Q: What does PBEsol give for Rh₃In (space group No. 221) (lattice parameters set to Pt₃In values)?
A: The resistivity at 300 K is 38 μΩ cm.